Computed values

a-InGaZnO$_{4}$, H atom (of a hydroxyl; nearest O at 0.975 and 2.26 Å; its O has Ga at 1.98 Å (which has 5 O), In at 2.21 Å (5 O), In at 2.54 Å (6 O)) at interstitial H (charge +1; as a hydroxyl; nearest metals Ga at 2.5 Å, In at 2.7 Å, In at 2.8 Å, Ga at 3.1 Å and In at 3.1 Å) | LAK on r2SCAN geometries (remark: such values missed their lab check, which had only other elements; a learned potential made the glass) | C_Q (e²qQ/h) of ²H: 0.270 MHz | quadrupolar asymmetry parameter η$_{Q}$: 0.03